Calculated properties

1. triclinic Sc2InGa3Al6P12 (P1, #1): r²SCAN (remark: doubtful: it includes the strain energy of another functional's geometry) energy of mixing from InGaAl2P4 and ScGaAl2P4 in the Pm structure 0.207 meV/atom
2. orthorhombic Hf2SnGeO8 (Cmmm, #65), neutral O-site vacancy (V(O)) (next to 1 Ge and 2 Hf), 24-atom supercell: HSE06@PBE calculated widest gap near the Fermi level 3.155 eV, calculated gap between filled and empty levels 3.155 eV
3. trigonal Tl3As5O9 (P31m, #157), freestanding sheet, 2 monolayers: LDA calculated band gap 0.00 eV
4. orthorhombic TaNb3N4 (1 0 0) (Imm2, #44), thickness t = 4.4 Å: GGA-PBEsol mean distance to the nearest neighbour 2.094 Å, distance between the film's outermost nuclei 2.771 Å, shortest distance between two atoms 2.034 Å
5. monoclinic Cu2In2S3Se (C2, #5), S-site Br (Br(S)) (site 1 of 2), 1 in every 12 substituted: GGA-PBEsol substitution energy 1.00 eV
6. WVS3Se (P3m1), neutral S vacancy (site 3 of 3), 24-atom cell, from the pure elements: PBE+D3(BJ) defect formation energy 2.08 eV
7. cubic K2TaNbO6 (Fm-3m, #225), neutral O-site vacancy (V(O)), 30-atom supercell, referenced to the pure elements: SevenNet-l3i5 (machine-learned potential) defect formation energy 5.26 eV
8. tetragonal InH2F (P4/mmm, #123): r²SCAN lattice constant a 3.752 Å, lattice constant c 4.290 Å